DFT results

Within rev-vdW-DF2, O2 adsorbed on Ru(10-15) precovered with 1.8 acac per nm² (1.69 nm² cell, acac: acetylacetonate) (remark: an adsorbed state may be short-lived; only a state on top of the layer, and a chemisorbed one may have been missed; it may split as it lands) is found to have an O-O bond length of the adsorbed species of 1.24 Å.